Simulation summary

## AuSbTe (P2<sub>1</sub>2<sub>1</sub>2<sub>1</sub>, no. 19)
strained cells' stresses (r²SCAN+rVV10) results
longitudinal elastic constant supplied to AMSET: 60 GPa

## ScSnS<sub>3</sub> (R-3, no. 148), temperature: 300, carriers: holes, doping: 19
strained cells' stresses (r²SCAN+rVV10) results
longitudinal elastic constant supplied to AMSET: 82 GPa

## TlCuZrS<sub>3</sub> (Cmcm, no. 63), temperature: 900, bands: hse06, carriers: electrons, doping: 19
strained cells' stresses (r²SCAN) results
longitudinal elastic constant supplied to AMSET: 82 GPa

## Li<sub>2</sub>BaGeSe<sub>4</sub> (I-42m, no. 121), temperature: 300, bands: hse06, carriers: holes, doping: 19
strained cells' stresses (r²SCAN+rVV10) results
longitudinal elastic constant supplied to AMSET: 65 GPa

## ZnGeN2 (I-42d), temperature: 300, bands: hse06, carriers: holes, doping: 19
strained cells' stresses (r²SCAN) results
longitudinal elastic constant supplied to AMSET: 325 GPa

## AgHgInSe3 (C2221), temperature: 600, bands: hse06, carriers: electrons, doping: 19
strained cells' stresses (r²SCAN+rVV10) results
longitudinal elastic constant supplied to AMSET: 55 GPa

## LiZr<sub>3</sub>Co<sub>3</sub>SnBi<sub>2</sub> (P3m1, no. 156), temperature: 900, bands: hse06, carriers: holes, doping: 19
strained cells' stresses (r²SCAN+rVV10) results
longitudinal elastic constant supplied to AMSET: 234 GPa

## TlBiTe<sub>2</sub> (R3m, no. 160), temperature: 300, bands: hse06, carriers: electrons, doping: 19
strained cells' stresses (r²SCAN+rVV10) results
longitudinal elastic constant supplied to AMSET: 55 GPa

## KMo2O4 (P-1), temperature: 900, bands: hse06, carriers: electrons, doping: 19
strained cells' stresses (r²SCAN) results
longitudinal elastic constant supplied to AMSET: 159 GPa

## PdBr2 (R-3)
strained cells' stresses (r²SCAN) results
longitudinal elastic constant supplied to AMSET: 15 GPa

## In<sub>4</sub>S<sub>3</sub> (Pnnm, no. 58), temperature: 600, bands: hse06, carriers: holes, doping: 19
strained cells' stresses (r²SCAN+rVV10) results
longitudinal elastic constant supplied to AMSET: 63 GPa

## Tl<sub>2</sub>Ni<sub>2</sub>O<sub>7</sub> (Imma, no. 74)
strained cells' stresses (r²SCAN+U) results
longitudinal elastic constant supplied to AMSET: 325 GPa

## SnS (Ama2, no. 40), temperature: 600, bands: hse06, carriers: holes, doping: 19
strained cells' stresses (r²SCAN+rVV10) results
longitudinal elastic constant supplied to AMSET: 51 GPa

## Li<sub>3</sub>PbSb<sub>3</sub>Te<sub>7</sub> (R3, no. 146), temperature: 600, bands: hse06, carriers: electrons, doping: 19
strained cells' stresses (r²SCAN) results
longitudinal elastic constant supplied to AMSET: 44 GPa

## ordered Mg<sub>0.25</sub>Zn<sub>0.75</sub>Sb (P2<sub>1</sub>, no. 4), temperature: 900, bands: hse06, carriers: holes, doping: 19
strained cells' stresses (r²SCAN) results
longitudinal elastic constant supplied to AMSET: 88 GPa

## Ag3Sn2Ge3P6 (I-43m), temperature: 600, bands: hse06, carriers: holes, doping: 19
strained cells' stresses (r²SCAN+rVV10) results
longitudinal elastic constant supplied to AMSET: 125 GPa